Computed values

Compound & Space group & Case & Method & Remark & Result \\
\hline
a free-standing (001) film of 6 cation layers cut from polar orthorhombic (Pca21) ZrO2 & - & polar axis c, 1×2 cell, with 2 × (OH⁻ added on the positive face and H⁺ added on the negative face), doped with 2 N for O and 1 O vacancy per 53 Å² cell, dopants in the outermost cation layer at the polarization's positive face & r²SCAN on r²SCAN+rVV10 geometries & the same calculation in r2SCAN+rVV10 missed its lab check; includes a lasting rearrangement of the host; the doped film is only metastable with the dopants in the middle & segregation energy from the film's middle (negative if favorable) -1.026 eV per N \\
cadmium–lutetium neutral-atom pair in isolation & - & lowest electronic state found & scalar-relativistic r²SCAN & - & energy of the next electron configuration found above the lowest (1.6 Å apart) 0.54 eV; energy of the next electron configuration found above the lowest (1.8 Å apart) 0.38 eV; energy of the next electron configuration found above the lowest (2 Å apart) 0.11 eV; energy of the next electron configuration found above the lowest (2.2 Å apart) 0.13 eV; energy of the next electron configuration found above the lowest (2.4 Å apart) 0.37 eV; energy of the next electron configuration found above the lowest (2.6 Å apart) 0.53 eV \\
bare TiN(100) & - & surface Ti atom (bonded to 5 N, and to Cl of the adsorbate; 0.1 Å below the adsorbate-free surface's top heavy atom; one of 3 alike) beside intact adsorbed BCl3, coverage 0.86 per nm² & r²SCAN ΔSCF on r²SCAN+rVV10 geometries & its lab check passed, but had no case like this; its calibration, in a metal, may not carry over & core-level Ti 2p3/2 binding energy (from the Fermi level, calibrated to one measured line) 454.78 eV \\
gaseous H2S2⁺ & - & doublet, cation of: disulfane & ωB97X-D3(BJ) & - & harmonic wavenumber (mode 1 of 6 in ascending order) 519 cm-1; harmonic wavenumber (mode 2 of 6 in ascending order) 652 cm-1; harmonic wavenumber (mode 3 of 6 in ascending order) 808 cm-1; harmonic wavenumber (mode 4 of 6 in ascending order) 1078 cm-1; harmonic wavenumber (mode 5 of 6 in ascending order) 2682 cm-1; harmonic wavenumber (mode 6 of 6 in ascending order) 2686 cm-1 \\
atomic Br adsorbed on bare CoSi2(111), ending in a Si-Co-Si trilayer & - & coverage 0.91 per nm² & rev-vdW-DF2 & not checked against measurements & adsorption energy (negative if bound) -2.90 eV; adsorption energy (against half a free Br2 molecule) -1.66 eV \\
gaseous CF3COOH⁻ & - & doublet, anion of: trifluoroacetic acid & ωB97X-D3(BJ) & the ion is at best metastable & shortest C-F bond length 1.362 Å; longest C-F bond length 1.388 Å; C-C distance 1.502 Å; shortest C-O bond length 1.271 Å; longest C-O bond length 1.437 Å; O-H bond length 0.965 Å \\
surface reaction AlI(ads) + H(ads) → Al(ads) + HI(ads) on Al/Co-terminated CoAl(110) & - & - & harmonic transition-state theory on rev-vdW-DF2 & this method missed its lab check on barriers; no saddle, and the path may rise further & log10 of the forward rate constant in s⁻¹ (200 °C, per site at unit coverages) -9.0; log10 of the forward rate constant in s⁻¹ (300 °C, per site at unit coverages) -5.0; log10 of the forward rate constant in s⁻¹ (400 °C, per site at unit coverages) -2.1 \\
the gas-phase dissociative electron attachment e⁻ + Mo(NtBu)2(NH2)2 → Mo(NtBu)2(NH2)⁻ + NH2 & - & - & B2GP-PLYP-D3(BJ)//ωB97X-D3(BJ) & not checked against measurements & thermochemical threshold energy at 0 K 2.71 eV \\
β-Si3N4(0001) with 6.0 NH2 and 6.0 NH per nm² & - & band of the symmetric N-H stretch of hydrogen-bonded NH2 bonded to Si (one mode per cell) at the reacting site before the step N-MoF5* + NH3 → N-MoF4(NH2)* + HF (earlier: MoF6 binds at N-H and loses F as HF; one surface proton had also moved), 1.5 nm² cell & r²SCAN+rVV10 & - & mean length of the stretching bonds 1.013 Å; Cartesian force constant between the bond's two atoms (along the bond) 41.2 eV/Å²; hydrogen-bond length from H to N 2.18 Å \\
Ti(OiPr)4 adsorbed on hydroxylated α-Al2O3(0001), with 15.3 bridging OH per nm² & - & coverage 0.73 per nm², intact & HSE06-D3//r²SCAN+rVV10 & not checked against measurements & adsorption energy (negative if bound) -1.81 eV \\
zero-bias MIM junction of FE HfO2(001) (Pca2_1) with Mo(110) on both sides & - & 6 cation planes thick, bcc Mo strained to fit the film, abrupt single-domain model, polarization counted from cubic fluorite & LDA on r²SCAN+rVV10 geometries & the same calculation in r2SCAN+rVV10 missed its lab check; the film is so thin that its interfaces distort its middle; includes any change in the interface's bonding & change in the electron barrier on polarization switching (pointing away from the electrode minus toward it) -0.19 eV \\
amorphous InGaZnO4 & - & O atom (of a hydroxyl; neighbours Ga at 1.85 Å (which has 4 O), Ga at 2.01 Å (6 O); H at 1.006 Å; 1.01 Å from the defect) at interstitial H (charge -1; as a hydroxyl; nearest metals Ga at 2.2 Å, Ga at 2.5 Å, Ga at 2.7 Å, Zn at 2.8 Å and In at 3.0 Å) & r²SCAN ΔSCF & a learned potential made the glass; metals trap two of the electrons, and in HSE06 such forms are almost never as stable as charge +1; includes a lasting rearrangement of the glass; without the cell's charged background, about 0.2 eV higher per unit of positive charge & core-level O 1s binding-energy shift (relative to its element's mean in the defect-free film) 0.23 eV \\
amorphous In-Ga-Zn oxide (In:Ga:Zn = 2:1:1) & - & Zn atom (bonded to 4 O; 3.88 Å from the defect) at interstitial H (charge -1; as H on metal; nearest metals Zn at 1.6 Å, Ga at 1.8 Å, In at 3.0 Å, In at 3.2 Å and Zn at 3.3 Å) & LAK on r²SCAN geometries & such values missed their lab check; a learned potential made the glass; usually not the lowest form at this charge & quadrupole coupling C_Q of ⁶⁷Zn -15.2 MHz \\
amorphous oxide with a metal composition of In:Ga:Zn = 1:2:1 & - & Zn atom (bonded to 4 O; to 5 O without the defect; 3.36 Å from the defect) at interstitial H (charge -1; as H on metal; nearest metals Ga at 1.6 Å, Ga at 2.4 Å, Ga at 2.7 Å, Ga at 2.8 Å and Zn at 3.4 Å) & HSE06 on r²SCAN geometries & such values missed their lab check; a learned potential made the glass; usually not the lowest form at this charge & quadrupole coupling C_Q of ⁶⁷Zn -28.9 MHz \\
Al(C2H5)(a) → Al(a) + C2H5(a) on the (110) face of IrAl exposing both Al and Ir & - & - & harmonic transition-state theory on rev-vdW-DF2 & this method missed its lab check on barriers; a much lower path may exist & log10 of the forward rate constant in s⁻¹ (200 °C) -3.5; log10 of the forward rate constant in s⁻¹ (300 °C) -0.8; log10 of the forward rate constant in s⁻¹ (400 °C) 1.2; log10 of the backward rate constant in s⁻¹ (300 °C, per site at unit coverages) 5.9 \\
monoclinic hafnium dioxide & P2_1/c, no. 14 & interstitial B, charge +3, atom: B with 4 O at 1.43 to 1.52 Å and 3 Hf at 2.36 to 2.56 Å, part of the defect & HSE06 ΔSCF on r²SCAN geometries & such values missed their lab check, which had only other elements & core-level B 1s binding-energy shift (relative to B on Hf's site at charge -1) 1.33 eV \\